Computed values

HSE06+D3 predicts that Ga7AlSe5S3 [P3m1] (+1.5% biaxial strain in the (0001) plane) has a calculated electronic band gap of 1.90 eV.

r²SCAN-L gives WMo11 [Immm, orthorhombic] a calculated electronic band gap of 0.00 eV.

GLLB-SC gives BiGaCl6 [R-3, rhombohedral] a calculated electronic band gap of 4.15 eV.

r²SCAN gives Ag2ZnSiSe2Te2 [C2] (on the lattice of Ag2CdSiSe2Te2) a calculated electronic band gap of 0.47 eV.